First-principles data

compound; symmetry; system; functional; remark; result
ZrSHBr; R3m; 2D sheet, thickness of 2 layers; r2SCAN+D3(BJ)-ATM; doubtful; electron affinity (EA) 6.11 eV
Re2Pd5Cu; I4/mmm; -; BEEF-vdW; -; "mean density of states in a window of roughly ±0.4 eV centred on EF 1.154 states/eV per atom; spin polarisation near the Fermi level -6.09 %; largest local magnetic moment (spin contribution) 1.517 μ_B"
Cu4SnPb7; P-43m; -; PET-OMat-S (machine-learned potential); -; enthalpy of formation 0.14 eV atom⁻¹
ZrCuGa(110) surface; F-43m; thickness t = 6.3 Å; DFT (PBEsol); -; mean density of states in a window of roughly ±0.2 eV centred on EF 0.851 states/eV per atom